First-principles data

Q: What does SevenNet-l3i5 (machine-learned potential) give for Bi replacing Zr (Bi_Zr) (4-fold site) in ordered Zr₀.₇₅Ti₀.₂₅O₂ (space group Fmm2) (1/6 substitution)?
A: The substitution energy is 7.34 eV.

Q: What does GGA-PBEsol give for Sb₄SiSe₇S (space group R3m)?
A: The onset of the high-absorption region (α ≥ 10/μm) is 1.433 eV, the reflectivity at 589 nm is 45.00 %, the real part of the complex refractive index at 589 nm is 4.816, the absorption index k at 589 nm is 1.097, the real part of the complex refractive index at 193 nm is 1.187 and the absorption index k at 193 nm is 1.895.